First-principles data

We ran DFT-r2SCAN on a Ga atom (bonded to 4 O; 3.89 Å from the defect) at interstitial H (charge -1; as H on metal; nearest metals Zn at 1.7 Å, In at 2.1 Å, Zn at 2.9 Å, Ga at 3.0 Å and In at 3.2 Å) in InGaZnO₄ in the amorphous state (remark: not checked against measurements; a learned potential made the glass; usually not the lowest form at this charge; includes a lasting rearrangement of the glass; without the cell's charged background, about 0.2 eV higher per unit of positive charge; with the core hole its sign may differ) and found that its initial-state Ga 1s core-level binding energy shift relative to the Ga average in the defect-free film is -0.48 eV and its change in the atom's initial-state Ga 1s binding energy on introducing the defect is -0.04 eV.